{"compound": "Sc3MnRh4", "space_group": "P4/mmm", "method": "r2SCAN", "⟨V_Bader⟩(Sc) [Å^3]": 9.9, "⟨V_Bader⟩(Mn) [Å^3]": 11.5, "⟨V_Bader⟩(Rh) [Å^3]": 21.5}
{"compound": "NiVAsO6", "space_group": "P-31c", "method": "r2SCAN+U", "⟨V_Bader⟩(Ni) [Å^3]": 9.2, "⟨V_Bader⟩(V) [Å^3]": 6.1, "⟨V_Bader⟩(As) [Å^3]": 5.7, "⟨V_Bader⟩(O) [Å^3]": 11.3}
{"compound": "C12H14O2", "space_group": "#2", "method": "HSE06", "calculated direct band gap [eV]": 3.26, "calculated band gap with SOC [eV]": 3.16}
{"compound": "RuNiP6", "space_group": "#12", "method": "HSE06", "calculated bandgap [eV]": 0.00}
{"compound": "K2CrO4", "space_group": "Pnma", "method": "r2SCAN", "n(K 3p) per atom summed over filled states": 6.0, "DOS-weighted average of E − E_VBM over occupied K 3p states [eV]": -11.03, "n(Cr 3d) per atom summed over filled states": 3.9, "DOS-weighted average of E − E_VBM over occupied Cr 3d states [eV]": -3.29, "n(O 2p) per atom summed over filled states": 4.8, "DOS-weighted average of E − E_VBM over occupied O 2p states [eV]": -1.67}
{"compound": "UAg3I2Br6", "space_group": "#12", "method": "HSE06", "largest sphere-integrated U moment magnitude [μ_B]": 1.20}
{"compound": "IrCa2Ge2", "space_group": "#127", "method": "r2SCAN", "Vzz at the Ca nucleus [×10²¹ V/m²]": -1.75, "quadrupole asymmetry parameter for calcium": 0.07, "Ca NQCC (absolute value) [MHz]": 1.72, "highest Ca NQR frequency [MHz]": 0.369, "Vzz at the Ge nucleus [×10²¹ V/m²]": 5.28, "quadrupole asymmetry parameter for germanium": 0.61}
{"compound": "Zn5Pt3", "space_group": "#65", "method": "r2SCAN", "lightness in the CIE L*a*b* color space": 79, "a* value": 3, "CIELAB b*": 8, "C* value in CIELAB color space": 9}
{"compound": "Cu3MnSr2As4", "space_group": "#115", "method": "r2SCAN", "largest local spin moment inside an integration sphere [μ_B]": 3.97}
{"compound": "UCd2Tl2O6", "space_group": "#12", "method": "r2SCAN", "ΔHf [eV per atom]": -1.81}
{"compound": "In4Ba9N", "space_group": "#87", "method": "r2SCAN", "⟨V_Bader⟩(Ba) [Å^3]": 35.8, "⟨V_Bader⟩(In) [Å^3]": 62.5, "⟨V_Bader⟩(N) [Å^3]": 20.1}
{"compound": "Y3Rh6Si5", "space_group": "Pmmn", "method": "r2SCAN", "DOS(EF) [per eV per atom]": 0.37}
{"compound": "RbZn2P3O10", "space_group": "C2/c", "method": "r2SCAN", "E_above_hull [meV atom⁻¹]": 0.0, "crystal binding energy relative to isolated atoms [eV per atom]": 4.92, "theoretical density [g/cm³]": 3.16}
{"compound": "In2SrGe2", "space_group": "#164", "method": "r2SCAN", "⟨V_Bader⟩(Sr) [Å^3]": 20.4, "⟨V_Bader⟩(In) [Å^3]": 25.2, "⟨V_Bader⟩(Ge) [Å^3]": 31.5}
{"compound": "Sn2AuMgSr", "space_group": "#119", "system": "119Sn Mössbauer spectrum", "method": "r2SCAN", "isomer shift at Sn nuclei (CaSnO3 or SnO2 standard) [mm/s]": 1.91, "Sn Mössbauer ΔEQ [mm/s]": 1.21, "Vzz at the Sn nucleus [×10²¹ V/m²]": -14.3, "quadrupole asymmetry parameter for tin": 0.34}
{"compound": "Rh12Ce4Si", "space_group": "#229", "method": "r2SCAN", "real part of the relative permittivity at 633 nm": 8.0, "imaginary part of the dielectric function at 633 nm": 19}